monoclinic ZrO₂ in P2₁/c, Y substitutional on Zr paired with an Al substitutional on Zr, charge -2 by DFT (r2SCAN) (remark: such values missed their lab check, which had only other elements) -> initial-state Zr 3d core-level shift ΔEB with respect to the perfect crystal for the atom at 2.9 Å from the defect centre -0.66 eV, initial-state Zr 3d core-level shift ΔEB with respect to the perfect crystal for the atom at 3.0 Å from the defect centre -0.40 eV
HfZrO₄ in Pc, vacant O site paired with a Sc substitutional on Hf, polar orthorhombic phase, Hf and Zr in alternate (001) planes, charge -1, on the O site with 2 Hf at 2.13 to 2.25 Å and 2 Zr at 2.13 to 2.26 Å by DFT (r2SCAN) (remark: such values missed their lab check, which had only other elements) -> initial-state Zr 3d core-level shift ΔEB with respect to the perfect crystal for the atom at 2.7 Å from the defect centre -0.57 eV, initial-state Zr 3d core-level shift ΔEB with respect to the perfect crystal for the atom at 2.9 Å from the defect centre -0.44 eV